Simulation summary

wurtzite GaN [P63mc], interstitial Fe, charge +3, 5 unpaired electrons by PBEsol → smallest eigenvalue of the on-site force-constant matrix of Fe 12.7 eV/Å², on-site IFC of Fe (intermediate axis) 18.0 eV/Å², on-site force constant of Fe along the stiffest direction 18.0 eV/Å²